At the r2SCAN+rVV10 level, a 2-atom Ta cluster on β-Si3N4(10-10) with 4.5 NH2 and 4.5 NH per nm² (lowest flat-lying form) (remark: may include a change of the surface itself; the flat form isn't level) shows a r_min(Ta-Ta) within the cluster of 2.27 angstrom, a shortest bond length to surface N of 2.25 angstrom, a Q_Bader of the cluster of 0.27 e, a sum of the Hirshfeld spin moments of the cluster atoms of 1.6 Bohr magnetons and an adhesion energy relative to the free cluster frozen in its supported geometry (positive = bound) of 2.75 eV.